DFT results

## Cs2Rb2AuBr3 (space group Cmmm)
optB86b-vdW results
remark: doubtful: it includes the strain energy of another functional's geometry
energy of mixing from Cs4AuBr3 and Rb4AuBr3 in the Cmmm structure: 8.917 meV/atom

## Cs3RbAuBr3 (space group Amm2)
DFT-HSE06 results
remark: doubtful: it includes the strain energy of another functional's geometry
energy of mixing from Cs4AuBr3 and Rb4AuBr3 in the Cmmm structure: 3.328 meV/atom